an O vacancy near the interface of amorphous Al2O3 on amorphous SiO2, 2.6 Å into the amorphous Al2O3 from interface 1; r²SCAN (remark: one site in one model; a nearby site is lower; a lower state of another sort isn't counted; a lower structure may be missing; the same calculation in HSE06 missed its lab check); trap energy ET − EV for the +2/+1 transition, with respect to the a-Al2O3 valence band: 1.91 eV